At the LC-ωPBE level, a Ge dangling bond backed by two Si and one Ge near the interface of SiO<sub>2</sub> on relaxed Si<sub>0.75</sub>Ge<sub>0.25</sub>(001) (0.9 Å into the Si0.75Ge0.25 from interface 1, total charge 0, reaction: Ge• + H2O → Ge-OH + H) (remark: one path at one site in one model; the released atom ends up bonded, not free; an end point may not be fully relaxed; not checked against measurements) shows an energy of the initial state relative to the neutral dangling bond alone and H2O in the gas of 0.36 eV, an energy of the transition state relative to the neutral dangling bond alone and H2O in the gas of 1.32 eV and an energy of the final state relative to the neutral dangling bond alone and H2O in the gas of 0.45 eV.